Simulation summary

According to r²SCAN+rVV10, tetragonal Ga2SiTe(112) surface (I-42d, tetragonal) (remark: may be polar) has an E_surf of 0.91 J/m².
According to r²SCAN, the (011) surface of La3Mg4Rh4 (Immm) has an E_surf of 0.84 J/m².
According to r²SCAN+rVV10, cubic cesium silver antimony chloride(111) surface (remark: may be polar) has an E_surf of 0.44 J/m².
According to r²SCAN+rVV10, monoclinic CuGa3(NO2)4(NO3)16(10-1) surface (C2, monoclinic) has an E_surf of 0.23 J/m².
At the r²SCAN level, tetragonal MnIr4(121) surface (I4/m, tetragonal) shows an E_surf of 2.31 J/m².
According to r²SCAN, cubic ZrCu2Zn(311) surface (Fm-3m, cubic) has an E_surf of 1.89 J/m².
According to r²SCAN, trigonal Nb10Ge7(10-10) surface (P-31m, trigonal) has an E_surf of 2.07 J/m².
At the r²SCAN+rVV10 level, orthorhombic K3InAs2(110) surface (Ibam, orthorhombic) shows an E_surf of 0.40 J/m².
According to r²SCAN, orthorhombic CsBS2(112) surface (Immm, orthorhombic) has an E_surf of 0.07 J/m².
At the r²SCAN+rVV10 level, tetragonal ordered Hf0.5Ti0.5N(001) surface (P4/mmm, tetragonal) shows an E_surf of 1.94 J/m².
According to r²SCAN, hexagonal ordered Hf0.75Zr0.25N(10-10) surface (P63/mmc, hexagonal) has an E_surf of 2.06 J/m².
According to r²SCAN+rVV10, monoclinic AgIn4AlSe8(100) surface (P2, monoclinic) has an E_surf of 0.61 J/m².
At the r²SCAN level, the (111) surface of La2ZnSnO6 (P21/c) shows an E_surf of 1.19 J/m².
At the r²SCAN level, orthorhombic Sr3Rh2Sn7(110) surface (Cmmm, orthorhombic) shows an E_surf of 0.67 J/m².
At the PBEsol level, hexagonal Sc4TlAl(11-20) surface (P-6m2, hexagonal) shows an E_surf of 1.27 J/m².
At the r²SCAN+rVV10 level, tetragonal silver zinc tin sulfide(001) surface (I-42m, tetragonal) (remark: may be polar) shows an E_surf of 1.29 J/m².
According to r²SCAN, the (130) surface of Zr3AsN (Cmcm) has an E_surf of 1.41 J/m².
According to r²SCAN, tetragonal LiLa20Ag3S32(102) surface (I-4, tetragonal) has an E_surf of 0.67 J/m².
At the r²SCAN+rVV10 level, the (11-23) surface of Al3O3N (R-3m) shows an E_surf of 2.51 J/m².
At the RPBE level, monoclinic Pd5Se4(10-2) surface (P21/c, monoclinic) shows an E_surf of 0.30 J/m².
At the r²SCAN level, tetragonal Cu2MgO4(103) surface (I41/amd, tetragonal) shows an E_surf of 1.07 J/m².
According to r²SCAN+rVV10, the (210) surface of MgCd4Te5 (I-4) has an E_surf of 0.39 J/m².
According to r²SCAN, tetragonal Sr5Sn2Bi(101) surface (I4/mcm, tetragonal) (remark: perhaps lowered by a distortion) has an E_surf of 0.63 J/m².
According to r²SCAN+rVV10, wurtzite indium(III) antimonide(10-13) surface has an E_surf of 0.58 J/m².